- gas-phase dissociation Si(tBu)F2⁻ → Si(tBu)F⁻ + F: ωB97M-V//ωB97X-D3(BJ) (remark: not checked against measurements) energy of dissociation at 0 K 6.46 eV
- the gas-phase dissociation Ga(NH3)⁻ (in loosely held pieces) → Ga⁻ + NH3: ωB97M-V//ωB97X-D3(BJ) (remark: not checked against measurements; an atom's spin-orbit lowering may be too small) energy of dissociation at 0 K 0.18 eV
- Ir(CO)2 + Br⁺ dissociation channel of isolated IrBr(CO)2⁺: ωB97M-V//ωB97X-D3(BJ) (remark: not checked against measurements; includes a large, rough spin-orbit shift) energy of dissociation at 0 K 5.74 eV
- gas-phase dissociation GaMe3(AsH3)⁺ → GaMe3 + AsH3⁺: ωB97M-V//ωB97X-D3(BJ) (remark: not checked against measurements) energy of dissociation at 0 K 1.86 eV
- the gas-phase dissociation BH3(thf)⁺ → BH3 + THF⁺, thf: tetrahydrofuran: ωB97M-V//ωB97X-D3(BJ) (remark: not checked against measurements) energy of dissociation at 0 K 1.52 eV
- gas-phase elimination of the GeH3⁻ anion from GeH2(GeH3)⁻ to leave GeH2: ωB97M-V//ωB97X-D3(BJ) (remark: not checked against measurements) energy of dissociation at 0 K 2.26 eV
- Ir(NH2)⁻ formation by gas-phase elimination of atomic F from IrF(NH2)⁻: ωB97M-V//ωB97X-D3(BJ) (remark: not checked against measurements) energy of dissociation at 0 K 5.70 eV
- gas-phase dissociation c-C4H6F2⁺ → C4H5F2⁺ (SMILES FC1(F)[CH]CC1) (rearranged) + H, parent molecule: 1,1-difluorocyclobutane: ωB97M-V//ωB97X-D3(BJ) (remark: not checked against measurements) energy of dissociation at 0 K 1.23 eV
- H atom loss from the rearranged gas-phase SnH3F⁺ ion to give SnH2F⁺: ωB97M-V//ωB97X-D3(BJ) (remark: not checked against measurements) energy of dissociation at 0 K 2.13 eV
- the gas-phase dissociation Al(EtCp)Me⁻ (rearranged) → AlMe + EtCp⁻: ωB97M-V//ωB97X-D3(BJ) (remark: not checked against measurements) energy of dissociation at 0 K 1.30 eV
- reaction Cr(PF3)3⁺(g) → Cr(PF3)2⁺(g) + PF3(g): ωB97M-V//ωB97X-D3(BJ) (remark: not checked against measurements) energy of dissociation at 0 K 0.59 eV
- gas-phase elimination of the PF3⁻ anion from RuH(PF3)⁻ to leave RuH: ωB97M-V//ωB97X-D3(BJ) (remark: not checked against measurements) energy of dissociation at 0 K 3.61 eV
- gas-phase dissociation CuCp(CO)⁺ → CuCp⁺ + CO: ωB97M-V//ωB97X-D3(BJ) (remark: not checked against measurements) energy of dissociation at 0 K 1.50 eV
- the gas-phase dissociation SeCl(SH)⁺ → SeCl⁺ + SH: ωB97M-V//ωB97X-D3(BJ) (remark: not checked against measurements) energy of dissociation at 0 K 2.74 eV
- the gas-phase dissociation GeCl2(OEt)⁻ → GeCl2 + OEt⁻: ωB97M-V//ωB97X-D3(BJ) (remark: not checked against measurements) energy of dissociation at 0 K 3.60 eV
- NH3 loss from the weakly bound gas-phase complex SiF(NH3)⁻ to give SiF⁻: ωB97M-V//ωB97X-D3(BJ) (remark: not checked against measurements) energy of dissociation at 0 K 0.22 eV
- gas-phase dissociation CH2C≡CH⁻ → C2H⁻ + CH2, parent molecule: propargyl radical: ωB97M-V//ωB97X-D3(BJ) (remark: not checked against measurements) energy of dissociation at 0 K 4.21 eV
- gas-phase elimination of the OH⁻ anion from Sc(OH)3⁻ to leave Sc(OH)2: ωB97M-V//ωB97X-D3(BJ) (remark: not checked against measurements) energy of dissociation at 0 K 3.85 eV
- rearranged AlH3(C2H4)⁺ → AlH2(C2H4) + H⁺ (gas phase): ωB97M-V//ωB97X-D3(BJ) (remark: not checked against measurements) energy of dissociation at 0 K 8.66 eV
- the gas-phase dissociation Pt(acac)2⁻ → Pt(acac)⁻ + acac, acac: acetylacetonato: ωB97M-V//ωB97X-D3(BJ) (remark: not checked against measurements) energy of dissociation at 0 K 3.68 eV
- gas-phase dissociation BH2Ph⁻ → BHPh + H⁻: ωB97M-V//ωB97X-D3(BJ) (remark: not checked against measurements) energy of dissociation at 0 K 4.25 eV
- gas-phase elimination of the SiH3⁻ anion from AlH(SiH3)⁻ to leave AlH: ωB97M-V//ωB97X-D3(BJ) (remark: not checked against measurements) energy of dissociation at 0 K 1.51 eV
- the gas-phase dissociation C5F10O⁻ → CF3CFC(O)CF3⁻ + CF3, parent molecule: perfluoro(3-methyl-2-butanone): ωB97M-V//ωB97X-D3(BJ) (remark: not checked against measurements) energy of dissociation at 0 K 1.73 eV
- reaction AlCl2(OH)⁺(g) → AlCl2⁺(g) + OH(g): ωB97M-V//ωB97X-D3(BJ) (remark: not checked against measurements) energy of dissociation at 0 K 1.99 eV